| Formula | Case | Method | Remark | Initial-state O 1s core-level binding energy shift relative to the O average in the defect-free film [eV] | Initial-state O 1s core-level binding energy shift relative to the same atom in the defect-free structure [eV] |
|---|---|---|---|---|---|
| low-density amorphous InGaZnO4 (5.24 g/cm³) | O atom (bonded to 4 In; 3.40 Å from the defect) at an O vacancy (charge +2; the missing O was bonded to 1 In, 1 Ga and 1 Zn; nearest metals In at 2.6 Å, Zn at 2.9 Å and Zn at 3.4 Å) | r2SCAN meta-GGA | not checked against measurements; a learned potential made the glass; includes a lasting rearrangement of the glass; without the cell's charged background, about 0.2 eV higher per unit of positive charge; with the core hole its sign may differ | 0.34 | 0.53 |